## an O vacancy with added N near the interface of amorphous ZrO2 on amorphous Al2O3, 0.1 Å into the amorphous Al2O3 from interface 1
HISS results
remark: one site in one model; a metastable level in HSE06; the defect moves or rebonds away from this site; includes a wider rearrangement of the stack; an unsure charge correction; its depth differs with its charge; the same calculation in HSE06 missed its lab check
transition level above valence band of amorphous ZrO2 (+5/+4): 2.61 eV
transition level above valence band of amorphous ZrO2 (+4/+3): 2.65 eV